Computed values

With an optimally tuned hybrid (PBE-based), we obtain for γ-indium monoselenide a tuned short-range exact-exchange admixture of 26.9 % and a spread of the WF selected for tuning of 3.04 Å².
With HSE06, we obtain for AuAlS2 [R-3m] a calculated E_g (direct) of 3.02 eV.
Calculations on Sr3ScSbSe3 [P4/mmm] with r²SCAN+rVV10 with independent particles and HSE06's gap yield an independent-particle electronic dielectric constant of 9.93, a spread of the absorption onset energy E_onset between polarisations of 1.36 eV, a theoretical maximum solar cell efficiency for a film 500 nm thick of 15.2 % and an absorption coefficient at 589 nm of 15.16 per μm.
With r²SCAN+rVV10, we obtain for cristobalite-type phosphorus oxynitride [I212121] an average volume per atom of 12.1 Å³ per atom.
With PBE, averaged at 300 K, we obtain for CdSb2O6 [P-31m] an average effective mass of holes of 4.52 mₑ.
Calculations on SrPtAl intermetallic [P4/nmm] with r2SCAN yield a net magnetization of 0.00 Bohr magnetons per atom.
With r2SCAN, we obtain for scandium fluoride [P6/mmm] a r2SCAN Boltzmann-transport lattice thermal conductivity anisotropy (highest/lowest direction) at 300 K of 1.39, a lattice contribution to the thermal conductivity along the least conducting axis at 300 K, calculated by solving the BTE with the r²SCAN functional of 2.81 W/(m·K), a mean phonon Γ/ω at 300 K (r2SCAN BTE) of 7.4 %, a phonon thermal conductivity κ_ph in the direction where it is highest, from the Boltzmann equation with r2SCAN at 300 K of 3.90 W/(m·K), a phonon MFP at 50% of cumulative κ_L at 300 K from the Boltzmann transport equation with r2SCAN of 2.1 nm and a direction-averaged phonon thermal conductivity of the isotopically pure crystal at 300 K from the Boltzmann transport equation with r2SCAN of 3.18 W/(m·K).
Calculations on dysprosium niobium nitride (DyNbN2) [P63/mmc] with r2SCAN (remark: 4f moments left out) yield a net magnetization of 0.00 Bohr magnetons per atom.
With r2SCAN, we obtain for GeIBr [Pmmn] an electron effective mass m* of 0.20 mₑ.
Calculations on Li2PdH3 [Pmma] with r2SCAN yield an average volume per atom of 8.1 Å³ per atom.
Calculations on Li3TmZn5 intermetallic [P-3m1] with r²SCAN, at 300 K with vibrations yield a r2SCAN volume at 300 K including vibrational effects of 16.23 Å³ per atom.
Calculations on ErCuSb2 [P4/nmm] with r2SCAN (remark: 4f levels left out) yield a calculated band gap of 0.00 eV.